Calculated properties

r2SCAN ΔSCF predicts that a C-on-O substitution adjacent to a Sr-on-Hf substitution in monoclinic hafnium(IV) oxide (P21/c, no. 14) (charge +2, on the O site with 3 Hf at 2.04 to 2.14 Å, atom: Sr with 7 O at 2.27 to 3.00 Å, part of the defect) (remark: such values missed their lab check, which had only other elements) has a Sr 3d core-level shift with respect to Sr_Hf in the -2 charge state of 2.27 eV, an initial-state contribution to the Sr 3d core-level shift relative to substitutional Sr on the Hf site in charge state -2 of 2.22 eV and a final-state relaxation contribution to the Sr 3d BE shift (reference: Sr on the Hf sublattice at charge -2) of 0.05 eV.